{"formula": "intact Si–O bond near the interface between Al₂O₃ and Si(001)", "case": "0.0 Å into the Si from interface 1, the upper (001) face of Si against Al2O3, total charge 0, reaction: Si-O + HF → Si-F + H-O", "xc": "r2SCAN + harmonic transition-state theory", "remark": "one path at one site in one model; only H's modes are counted, with one too many at the saddle; no tunnelling; not checked against measurements", "deuterium kinetic isotope effect (kH/kD) on the forward rate constant at 125 °C": 1.4, "deuterium kinetic isotope effect (kH/kD) on the forward rate constant at 400 °C": 1.2, "reverse H/D kinetic isotope effect at 125 °C": 2.0, "reverse H/D kinetic isotope effect at 400 °C": 1.5}
{"formula": "SiHBr adsorbed on Sc/Si-terminated ScSi(010) (axes c < a < b)", "xc": "optB88-vdW//rev-vdW-DF2", "remark": "the same calculation in rev-vdW-DF2 missed its lab check; some starts fell apart, so it may be short-lived", "formation energy relative to SiH₄(g), HBr(g) and H₂(g) [eV]": -1.65}
{"formula": "transition state of the gas-phase abstraction WH2Cp2 + CF3 → WHCp2 + CHF3", "case": "reaction path with 2S+1 = 2", "xc": "ωB97X-D3(BJ)", "imaginary frequency ν‡ (absolute value) [cm-1]": 52, "sum of Hirshfeld charges on the atoms of the first reactant [e]": 0.05, "spin density summed over the first reactant's atoms": 0.15}
{"formula": "CH₃-terminated α-cristobalite SiO₂(101) (4.9 Si-CH₃/nm²)", "case": "C atom (in C5H8O2; bonded to 3 H and C; one of 2 alike) of reacted acetylacetone (enol) (turned into C6H11O2 (with CH3 from the slab, on Si)), adsorbate coverage of 0.61 per nm²", "xc": "HSE06 ΔSCF on r2SCAN+rVV10 geometries", "remark": "not checked against measurements; other products may be lower", "core-level C 1s binding-energy shift relative to C bonded to 3 H and C in gaseous Hacac, a mean over 2 such atoms [eV]": -1.59}
{"formula": "Ga vacancy with added 2 H near the interface of SiO2 on the polar faces of GaN", "case": "interface 1 (SiO₂ on Ga-polar GaN(0001)), 3.3 Å into the GaN", "xc": "r²SCAN", "remark": "one site in one model; not checked against measurements", "total detachment energy of 2 H to free atoms at unchanged charge state 0 [eV]": 9.38, "total detachment energy of 2 H to free atoms at unchanged charge state -1 [eV]": 9.54, "dissociation energy into 2 free H atoms, Fermi level at midgap of GaN [eV]": 9.53, "binding energy w.r.t. 2 gas-phase H atoms (positive when bound), Fermi level at the conduction band edge of GaN [eV]": 7.66}
{"formula": "gaseous SbCl(NEtMe)", "case": "name: chloro(ethylmethylamido)antimony", "xc": "ωB97M-V//ωB97X-D3(BJ)", "remark": "not checked against measurements", "adiabatic ionisation potential (AIP) [eV]": 6.76}
{"formula": "monoclinic HfO₂(001) with 7.6 bridging OH nm⁻²", "case": "etch step *Hf + *OH + HF(g) + NH3(g) → *Hf-F + H2O(g) + NH3(g) (HF turning OH into H2O, with NH3 as the proton's relay), cell area 1.06 nm²", "xc": "RPBE//r2SCAN+rVV10", "remark": "not checked against measurements; the product is barely a minimum", "reaction energy from the separated reactants to the adsorbed products, before desorption [eV]": -0.76}
{"formula": "the aqueous cleavage of the Si-N bond of Si(OH)3-NHSiH3 (a cluster model of silicon nitride) by H3PO4", "case": "no further explicit waters, etchant at 1 mol/L, associative path", "xc": "r2SCAN-D4/SMD//B3LYP-D4", "remark": "this method missed its lab check", "relative Gibbs energy of the pre-reactive complex (25 °C, separated reactants as zero) [kJ mol⁻¹]": 9.4, "ΔG_TS1 relative to the sum of the isolated reactants (Si–O bond making, T = 25 °C) [kJ mol⁻¹]": 24.5, "ΔG(separated reactants → intermediate adduct) at 25 °C [kJ mol⁻¹]": -8.4, "Gibbs energy at 25 °C of the second transition state, where the silicon–nitrogen bond breaks, referenced to infinitely separated reactants [kJ mol⁻¹]": 2.7, "Gibbs free energy of the product complex relative to the separated reactants at 25 °C [kJ mol⁻¹]": -52.1}
{"formula": "CHNH₂ adsorbed on the Al-terminated NiAl(100) surface", "xc": "r2SCAN+rVV10//rev-vdW-DF2", "remark": "the same calculation in rev-vdW-DF2 missed its lab check", "formation energy relative to CH₄(g), NH₃(g) and H₂(g) [eV]": 0.34}
{"formula": "clean amorphous InGaZnO₄ surface", "case": "C atom (bonded to 3 H and N; one of 6 alike) of intact adsorbed ZrCp(NMe2)3, adsorbate coverage of 0.86 per nm²", "xc": "r2SCAN ΔSCF on r2SCAN+rVV10 geometries", "remark": "not checked against measurements; one small patch, and a learned potential made the glass; at best metastable, as a reacted form is lower", "C 1s core-level shift relative to C bonded to 3 H and N in gas-phase ZrCp(NMe2)3 [eV]": 0.22, "initial-state part of the C 1s shift (relative to C bonded to 3 H and N in gaseous ZrCp(NMe2)3) [eV]": 1.28}
{"formula": "wet-etch reaction in which aqueous NH₂O⁻ breaks the Si-Si bond of silicon modeled as a SiH(SiH₃)(OH)-SiH₃ cluster", "case": "explicit solvation by 3 further H2O, 1 mol dm⁻³ etchant, by an associative mechanism", "xc": "DLPNO-CCSD(T)/CBS//B3LYP-D4 plus ωB97M-V/SMD solvation", "remark": "this method missed its lab check", "relative Gibbs energy of the pre-reactive complex (25 °C, separated reactants as zero) [kJ mol⁻¹]": -19.2, "Gibbs free energy of the first transition state (Si-O bond formation and H transfer) relative to the separated reactants at 25 °C [kJ mol⁻¹]": 13.3, "ΔG(INT1, adduct) at 25 °C relative to separated reactants [kJ mol⁻¹]": -11.4, "Gibbs free energy ΔG at 25 °C of the second transition state, in which the Si–Si bond breaks, referenced to infinitely separated reactants [kJ mol⁻¹]": 19.6, "ΔG of the second intermediate vs. separated reactants (bond broken, new group bound to the center, 25 °C) [kJ mol⁻¹]": 1.7, "ΔG(separated reactants → H-transfer TS3) at 25 °C [kJ mol⁻¹]": 3.1}
{"formula": "Mg monomer on Os(0001)", "xc": "transition-state theory on RPBE with r2SCAN+rVV10's prefactor", "remark": "the same calculation in r2SCAN+rVV10 missed its lab check on barriers; only a scale, as the barrier is under 3 kT", "adatom hop rate per path along the easy diffusion direction at 100 °C [s⁻¹]": 1.7e+11, "adatom hop rate per path along the easy diffusion direction at 250 °C [s⁻¹]": 3.8e+11, "adatom hop rate per path along the easy diffusion direction at 400 °C [s⁻¹]": 5.9e+11}
{"formula": "gas-phase dissociation Ge(OH)(iPr-amd)⁻ (rearranged) → Ge(iPr-amd)⁻ (rearranged) + OH", "case": "iPr-amd: N,N'-diisopropylacetamidinato", "xc": "ωB97M-V//ωB97X-D3(BJ)", "remark": "not checked against measurements; the ion is at best metastable; a dipole-bound anion wouldn't show in this basis", "dissociation energy D_0 [eV]": 3.97}
{"formula": "a free-standing (010) film of 2 cation layers cut from polar orthorhombic (Pca21) ZrO2", "case": "polar axis c, with 2 × (O replaced by 2 F) on each face per 27 Å² cell", "xc": "r2SCAN+rVV10", "remark": "not checked against measurements; it may have no barrier to the lower form; only metastable", "ECN of cation layer 1 from each surface, averaged over the two sides": 6.2}
{"formula": "ordered Hf₀.₅Zr₀.₅O₂", "sg": "Pc", "case": "zirconium-site aluminum complexed with hafnium-site tantalum, polar orthorhombic phase, Hf and Zr in alternate (001) planes, charge +1, spin 1/2, about C1 symmetry, nucleus: O with 1 Al at 1.98 Å, 1 Zr at 2.04 Å and 1 Hf at 2.15 Å, 2.43 Å from the atom with the most spin", "xc": "HSE06", "remark": "a lower, rearranged state exists", "¹⁷O isotropic hyperfine coupling constant [MHz]": -24.3, "anisotropic part b of the ¹⁷O hyperfine interaction (A∥ = a_iso + 2b) [MHz]": -20.3, "CQ(¹⁷O) [MHz]": -1.47, "asymmetry parameter η": 0.67, "spin density integrated over the atom's Voronoi cell [electrons]": 0.118, "spin-up minus spin-down s occupation in the atom's PAW sphere [electrons]": 0.004}
{"formula": "In-Ga-Zn oxide (amorphous, 2:1:1 metal atomic ratio)", "case": "O atom (bonded to 2 In and 1 Ga; 2.95 Å from the defect) at interstitial H (charge -1; as H on metal; nearest metals In at 1.8 Å, In at 2.7 Å, Zn at 2.8 Å, Zn at 2.9 Å and Zn at 3.5 Å)", "xc": "LAK on r2SCAN geometries", "remark": "such values missed their lab check; a learned potential made the glass; usually not the lowest form at this charge", "¹⁷O C_Q [MHz]": 5.05}